{"compound": "a free-standing (101) film of 8 cation layers cut from monoclinic (P21/c) Hf0.5Zr0.5O2", "system": "Hf and Zr in alternate planes, bare", "method": "one-shot HSE06 on r²SCAN+rVV10 orbitals and geometries", "remark": "not checked against measurements", "surface energy σ (mean of both faces) [J m-2]": 1.6, "energy difference E − E_m (m: bulk monoclinic P21/c phase) [meV per cation]": 523.2}
{"compound": "slab model of the monoclinic ZrO2 (-101) surface (P21/c, free-standing, 12 cation layers)", "system": "adsorbate-free", "method": "r²SCAN on r²SCAN+rVV10 geometries", "remark": "not checked against measurements", "surface energy σ (mean of both faces) [J m-2]": 1.5, "energy difference E − E_m (m: bulk monoclinic P21/c phase) [meV per cation]": 269.4, "abs. face-to-face vacuum-level offset [eV]": 0.00}
{"compound": "vacuum-separated HfO2 (001) slab containing 6 cation planes and constructed from the non-centrosymmetric orthorhombic structure (space group Pca2_1)", "system": "c as polar axis, positive polar surface decorated with F⁻ and negative one with H⁺, areal density 1 per 26 Å² each", "method": "r²SCAN+rVV10", "remark": "not checked against measurements", "surface energy σ (mean of both faces, relative to the crystal and free HF at 0 K) [J m-2]": 1.5, "E − E_ref (ref.: bulk monoclinic P21/c with isolated HF at 0 K) [meV per cation]": 450.6, "energy of the parent bulk crystal relative to the bulk monoclinic (P21/c) phase [meV per cation]": 44.8}